Computed values

* Al₁₆ZnSr₇Si₁₆O₆₄ (space group No. 1): DFT (r2SCAN) magnetic moment 0.00 μB per atom
* Cu₄ZrGdSi₄ (space group No. 123), helium interstitial defect: DFT (r2SCAN) binding energy of one added He atom -3.02 eV, volume that one added He atom takes up 8.9 Å³, change of the cell's net moment with one He atom added 0.00 μB
* Sc3AsTe2 (space group R-3m): DFT (PBEsol) shear modulus 46 GPa, Young's modulus 115 GPa
* CuCd2GaTe4 (space group I-42m), temperature: 300, doping: 20: a constant relaxation time in r2SCAN with spin-orbit coupling Seebeck coefficient with 10²⁰ electrons per cm³ at 300 K from the bands alone -55 μV/K, Seebeck coefficient with 10²⁰ holes per cm³ at 300 K from the bands alone 112 μV/K
* V₃CaO₅ (space group No. 63): DFT (r2SCAN) volume 10.4 Å³ per atom
* Zn₅Nb (space group No. 65), (131) slab: learned potential, on a structure that it relaxed and DFT didn't adsorption energy of CO by a learned potential, on a structure that it relaxed and DFT didn't -1.78 eV
* ZrCuZn5 (space group Pnma), (011) surface: RPBE adsorption energy of O by RPBE -1.41 eV, adsorption energy of CO by RPBE -1.11 eV, adsorption energy of O less that of CO by RPBE -0.30 eV
* Ti4TaN4 (space group I4/m): r2SCAN+rVV10 bulk modulus 276 GPa